Formula; Space group; System; Method; Remark; Result
hydrogenated a-SiCN containing 39 atom % H (Si36N22C28H54 supercell); -; one H2O molecule, at one cell's bottleneck, centred 2 Å from the nearest atom of the undisturbed glass, closest contact H to H 1.92 Å, at the transition state; r²SCAN+rVV10; "the glass is a bond-switching model; for the intact gas, which may also react with the glass"; "atoms-in-molecules (AIM) net molecular charge -0.03 e; maximum intramolecular bond length d_max 0.968 angstrom; maximum displacement magnitude among the glass matrix atoms 0.29 angstrom; strain energy of the glass network 0.08 eV"
wurtzite AlN; P63mc; interstitial Fe, charge +1, 3 unpaired electrons; r2SCAN; -; "smallest eigenvalue of the on-site force-constant matrix of Fe 12.5 eV/Å²; on-site IFC of Fe (intermediate axis) 19.6 eV/Å²; Fe self-force constant along the stiffest principal axis 19.6 eV/Å²"
In3AlAs4; #215; antimony atom occupying an aluminum lattice site, an ordered alloy; r²SCAN+rVV10; -; "Bader charge on Sb for defect charge state q = +2 0.62 e; Bader charge on Sb for defect charge state q = +1 0.62 e; Bader charge on Sb for defect charge state q = 0 0.63 e"
PtAl; #198; free-standing (100) nanofilm (thickness 1.46 nm), 12 atomic layers, both faces Al/Pt-terminated and cut 0.92 Å above the next Al/Pt layer, 300 K, current along the more conductive in-plane <100> axis; PBEsol on rescaled r²SCAN geometries; not checked against measurements; "ballistic conductance per width G/W at -0.2 eV relative to the Fermi level 4.93 G₀/nm; ballistic conductance per width G/W at -0.1 eV relative to the Fermi level 5.48 G₀/nm; ballistic conductance per width G/W at +0.1 eV relative to the Fermi level 5.52 G₀/nm; ballistic conductance per width G/W at +0.2 eV relative to the Fermi level 6.44 G₀/nm"
w-AlN:Gd with Gd at 8.33% of cation sites; -; (0001) film at -3% biaxial strain, one quasi-random Al44Gd4N48 cell, uniform polarization reversal through the layered hexagonal structure; HSE06 on r²SCAN+rVV10 geometries; 4f levels left out; calculated band gap (at the transition state) 3.4 eV
a-SiOCN containing 11 at.% H (Si40O40N18C10H14 cell); -; one Kr atom, at one cell's bottleneck, in a ring of 9 Si, 2 C, 4 N and 3 O atoms, centred 1.82 Å from the nearest atom of the undisturbed glass, closest contact Kr to H 2.44 Å; rev-vdW-DF2 on r²SCAN+rVV10 geometries; "not checked against measurements; the glass is a bond-switching model"; "permeation energy barrier ΔE_perm (top of the easiest pathway through the glass, with the free gas as zero) 1.83 eV; bottleneck energy of the easiest diffusion path through the glass, relative to the most stable site 2.17 eV"
B at the Σ5 [001] symmetric tilt grain boundary with (210) boundary plane in fcc Rh; -; interstitial, 6.19 solute atoms per nm²; LAK + Landauer transport; "the same calculation in r2SCAN missed its lab check on pure metals' clean boundaries; the solute changed the boundary's structure; may not be converged"; "RA_doped − RA_clean 0.078 fΩ m²; areal resistance 0.379 fΩ m²; average probability of electron reflection 47.4 %; area-normalized Landauer conductance 1.249 ×10¹⁵ S/m²"
HfO2; Pca21; N on O's site next to interstitial H, charge -2, at a 4-fold site of O, C1 symmetry, local vibrational mode: the 3rd highest of 3; r2SCAN; -; "harmonic frequency shift on replacing the defect's hydrogen with deuterium -266.5 cm-1; ν(H)/ν(D) (harmonic, H → D at the defect) 1.318"
gas-phase reaction SiH3(OMe) → SiH3 + OMe; -; -; r²SCAN-D4//PBE0-D3(BJ); not checked against measurements; enthalpy of bond dissociation at 298 K 422.6 kJ mol⁻¹
aqueous cleavage of the Si-O bond of SiF2-O in the ring SiF2O(SiH2O)4 (a cluster model of SiO2) by F⁻; -; 3 further explicit waters, etchant at 1 mol/L, associative path; ωB97M-V/SMD//B3LYP-D4; this method missed its lab check; "gas-phase electronic energy component of the Gibbs free energy of activation at 25 °C 111.5 kJ mol⁻¹; implicit solvation term in ΔG‡ (25 °C) -65.4 kJ mol⁻¹; zero-point component ΔE_ZPE of the Gibbs activation energy at 25 °C -7.5 kJ mol⁻¹; finite-temperature enthalpy correction to the Gibbs free energy barrier (without ZPVE) at 25 °C -8.3 kJ mol⁻¹; contribution of the entropy of activation to ΔG‡ at 25 °C (−TΔS‡) 17.5 kJ mol⁻¹"
Fe_i (intralayer) in free-standing monolayer 2H-WSe2; -; -; dielectric-dependent range-separated hybrid r²SCAN; -; "thermodynamically stable charge state with the Fermi level at mid-gap 0.00 e; highest thermodynamically stable charge state 1 e; q_min (stable charge states) -1 e"
decomposition of adsorbed Co(CH2CHCH2)(CO)2 to adsorbed Co(CO)2 and adsorbed CH2CHCH2 on Co/Si-terminated CoSi(100); -; -; harmonic transition-state theory on rev-vdW-DF2; this method missed its lab check on barriers; "log10 of the forward rate constant in s⁻¹ at 200 °C 5.7; log10 of the forward rate constant in s⁻¹ at 300 °C 7.1; log10 of the forward rate constant in s⁻¹ at 400 °C 8.0; log10 of the site-normalized backward rate constant in s⁻¹ at unit coverages, 300 °C 4.1"
a-InGaZnO (In:Ga:Zn = 10:1:1) with one O atom replaced by Cl; -; charge -1, as a chloride ion, with two electrons trapped near it, with Cl bonded to In at 2.51 Å, In at 3.00 Å; r2SCAN; "a learned potential made the glass; the ion has left its site, so it's more like an interstitial near a neutral vacancy"; "maximum harmonic wavenumber ν̃_max of the defect atoms, host held fixed 263 cm-1; QTAIM charge of that Cl atom -0.68 e"
tetragonal PbTiO3; P4mm; F on O's site, on the 1b site with 1 Ti neighbours at a mean 1.76 Å; HSE06; this method missed its lab check on levels; FWHM at 300 K of the luminescence from hole capture by a centre of charge 0 0.71 eV
hydroxylated MgO(111), with 13.1 bridging OH per nm²; -; band of the symmetric Si-C stretch of CH3 bonded to Si (one mode per cell) at the reacting site after the step O-H* + SiMe3(NMe2) → O-SiMe3* + HNMe2, 0.9 nm² cell; rev-vdW-DF2; "not checked against measurements; the product may have lower forms"; IIR per cell (E ⊥ surface) 2.7 km/mol
free-standing (100) slab of tetragonal (P42/nmc) ZrO2 with 8 cation layers; -; indexed on a 3.6 × 3.6 × 5.2 Å cell, with 3 NH3 taken up on each face per 37 Å² cell; r²SCAN+rVV10; not checked against measurements; "⟨dM–NH2⟩ for 1-coordinate surface NH2 2.17 angstrom; avg. NH2 Bader charge (at the surface, bound to 1 cation) -0.66 e; ⟨q_Bader⟩ of surface NH3 not bound to cations -0.01 e; ⟨dM–NH3⟩ for 1-coordinate surface NH3 2.35 angstrom; avg. NH3 Bader charge (at the surface, bound to 1 cation) 0.04 e; mean bond distance from surface O to its 3 nearest-neighbor cations 2.12 angstrom"